Calculated properties

crystal; space group; functional; formation enthalpy [eV atom⁻¹]
orthorhombic ordered Ga0.2Al0.8Sb; Imm2; GGA-PBEsol; -0.12